Simulation summary

## diamond cubic Si [Fd-3m], Ga on Si's site next to interstitial Fe, charge +1, spin 2, about Cs symmetry, nucleus: Ga with 4 Si at 2.34 to 2.49 Å and 1 Fe at 2.43 Å, part of the defect, 2.43 Å from the atom with the most spin
HSE06 results
local spin population from Voronoi analysis: 0.076 electrons
site-projected net spin of s character (PAW sphere): -0.003 electrons
Np↑ − Np↓ in the atom's PAW sphere: 0.058 electrons
d-orbital spin population in the atom's PAW sphere: 0.008 electrons